Simulation summary

With HSE06, we obtain for a C-on-O substitution (CO) in ZnO (zinc oxide) (charge +1, spin 3/2, about C3v symmetry, nucleus: Zn with 3 O at 1.93 Å and 1 C at 2.17 Å, 2.17 Å from the atom with the most spin) (remark: this charge is never the stable one; the isotropic part lacks core polarization) a zinc-67 hyperfine interaction along the principal axis of weakest coupling of 4.17 MHz, an intermediate-magnitude principal value of the ⁶⁷Zn hyperfine tensor of -8.22 MHz and a ⁶⁷Zn A-tensor principal value (largest by magnitude) of -8.22 MHz.